Formula & Symmetry & System & Functional & Result \\
\hline
MgCoPd$_{6}$ & P4/mmm & platinum at the palladium position (next to 4 Mg and 8 Pd), 1 out of 24 & WC & electronic DOS in a window of about ±0.4 eV centered on the Fermi energy 1.104 states/eV per atom; near-E$_{F}$ spin polarization -32.51 %; net spin magnetization integrated over the cell 12.35 μB; largest single-site spin moment (m$_{max}$) 2.053 μB \\
ZrTi$_{6}$N$_{7}$ & I4/mmm & - & r2SCAN+rVV10 & electronic DOS in a window of about ±0.4 eV centered on the Fermi energy 0.413 states/eV per atom \\
HfTe3 & P21/m & Sn substituting for Hf, 8.33% Sn & rMS-RPBEl & electronic DOS in a window of about ±0.4 eV centered on the Fermi energy 0.368 states/eV per atom \\
Pd2SeTeS2 & P1, triclinic & - & r2SCAN+rVV10 & electronic DOS in a window of about ±0.4 eV centered on the Fermi energy 0.202 states/eV per atom \\